Calculations on a lone Bi ad-atom on Cu(100) with r2SCAN+rVV10 yield a shortest distance to an Cu atom at the most stable adsorption site of 2.63 Å, a vertical adatom height in the most favourable adsorption site, referenced to the clean surface's outermost atom of 1.93 Å, a Bader charge at the most stable site of 0.07 e and an absolute value of the Hirshfeld-projected spin moment on the adatom, most stable site of 0.00 μB.